r2SCAN gives AuGe (P6₃/mmc, #194) a partial DOS of Au 5d states at E_F per eV and Au atom of 0.099, a partial DOS of Ge 4s states at E_F per eV and Ge atom of 0.070 and a partial DOS of Ge 4p states at E_F per eV and Ge atom of 0.42.
r2SCAN gives In₂Ti₄CN (P3̄m1, #164) a partial DOS of Ti 3d states at E_F per eV and Ti atom of 0.74, a partial DOS of In 5s states at E_F per eV and In atom of 0.016, a partial DOS of In 5p states at E_F per eV and In atom of 0.12, a partial DOS of C 2p states at E_F per eV and C atom of 0.023 and a partial DOS of N 2p states at E_F per eV and N atom of 0.019.
r2SCAN predicts that SnP₂ (Pa3̄, #205) has a partial DOS of Sn 5s states at E_F per eV and Sn atom of 0.11, a partial DOS of Sn 5p states at E_F per eV and Sn atom of 0.029 and a partial DOS of P 3p states at E_F per eV and P atom of 0.19.
r²SCAN+rVV10 predicts that LaSe₃ (Cmcm, #63) has a partial DOS of La 5d states at E_F per eV and La atom of 0.016, a partial DOS of La 4f states at E_F per eV and La atom of 0.015 and a partial DOS of Se 4p states at E_F per eV and Se atom of 0.21.
r2SCAN gives Zn₅NiSc (P4/mmm, #123) a partial DOS of Sc 3d states at E_F per eV and Sc atom of 1.33, a partial DOS of Ni 3d states at E_F per eV and Ni atom of 0.42 and a partial DOS of Zn 3d states at E_F per eV and Zn atom of 0.010.
r2SCAN predicts that Cu₂IrCa₃ (Pnma, #62) has a partial DOS of Ca 3d states at E_F per eV and Ca atom of 0.42, a partial DOS of Ir 5d states at E_F per eV and Ir atom of 0.59 and a partial DOS of Cu 3d states at E_F per eV and Cu atom of 0.12.
r2SCAN gives Au₄Ag₂Mg₃ (C2/c, #15) a partial DOS of Ag 4d states at E_F per eV and Ag atom of 0.038 and a partial DOS of Au 5d states at E_F per eV and Au atom of 0.054.
r²SCAN+rVV10 predicts that Ca6SiBi2 (P-62m) has a partial DOS of Ca 3d states at E_F per eV and Ca atom of 0.59, a partial DOS of Si 3p states at E_F per eV and Si atom of 0.086, a partial DOS of Bi 6s states at E_F per eV and Bi atom of 0.013 and a partial DOS of Bi 6p states at E_F per eV and Bi atom of 0.088.
r2SCAN predicts that Al₃RhTi₂ (P6₃/mmc, #194) has a partial DOS of Ti 3d states at E_F per eV and Ti atom of 0.71, a partial DOS of Rh 4d states at E_F per eV and Rh atom of 0.42 and a partial DOS of Al 3p states at E_F per eV and Al atom of 0.20.
r2SCAN predicts that IrNiWV (Pmmm, #47) has a partial DOS of V 3d states at E_F per eV and V atom of 0.77, a partial DOS of W 5d states at E_F per eV and W atom of 0.54, a partial DOS of Ni 3d states at E_F per eV and Ni atom of 0.36 and a partial DOS of Ir 5d states at E_F per eV and Ir atom of 0.28.
r²SCAN+rVV10 gives InCa₃P (C2/m, #12) a partial DOS of Ca 3d states at E_F per eV and Ca atom of 0.20, a partial DOS of In 5s states at E_F per eV and In atom of 0.021, a partial DOS of In 5p states at E_F per eV and In atom of 0.68 and a partial DOS of P 3p states at E_F per eV and P atom of 0.048.
r2SCAN predicts that Pu (P6₃/mmc, #194) has a partial DOS of Pu 6d states at E_F per eV and Pu atom of 0.56 and a partial DOS of Pu 5f states at E_F per eV and Pu atom of 1.46.